First-principles data

Calculations on NaMgSb (space group F-43m) with DFT (r2SCAN) yield a mean κ_lat (T = 300 K) of 5.108 W m⁻¹ K⁻¹ and an average κ_L at 300 K (isotopically pure) of 5.166 W m⁻¹ K⁻¹.
Calculations on Au2 In1 Ni1 (space group I-4m2) with DFT (r2SCAN) yield an atomic volume of 16 Å³/atom.
Calculations on Mn3CdTe4 (space group P-43m) with PET-OMat-S (machine-learned potential) (remark: not the ground state) yield a polycrystalline transverse sound velocity of 1.582 km s⁻¹ and a θ_D from elastic constants of 164.7 K.
Calculations on Ge2 Mg1 Sc1 (space group P4/mmm) with hybrid DFT (HSE06) yield an atomic volume of 19 Å³/atom.